tetragonal Nb4N3, +2% isotropic strain within the (100) plane / PET-OMat-S (machine-learned potential) / energy difference ΔE with respect to the unstrained lattice: 17.09 meV per atom / ⟨σ_∥⟩ (tension positive): 10.54 GPa
Pb2TiSnO6 in I4mm, P = 6 GPa / GGA-PBE / volume per atom: 12.9 Å³ per atom
Co2Zn2Nb2O9 in P-3c1 / PBE+U / E_form: -2.22 eV atom⁻¹
Ni2HfTiO6 in R3 / GGA-PBE / E_form: -2.19 eV atom⁻¹